Crystal, Case, Method, Remark, Log10 of the uptake rate on Si3N4 over that on SiO2 (250 °C), Log10 of the uptake rate on Si3N4 over that on SiO2 (400 °C), Log10 of the uptake rate on Si3N4 over that on SiO2 (550 °C)
amorphous Si₃N₄ with 4.3 NH₂ and 4.3 NH per 100 Å² versus amorphous SiO₂ with 4.1 OH per 100 Å², "initial uptake of MoOF4 with no inhibitor, precursor gas at 10 Pa", transition-state theory on r2SCAN+rVV10 (no better than guessing on published processes), "this method missed its lab check on sticking probabilities; first steps on ideal surfaces, not a film's selectivity; one patch of a glass that a learned potential made; the slab has a lower form; this approach missed its lab check on selectivity", 0.0, 0.5, 1.0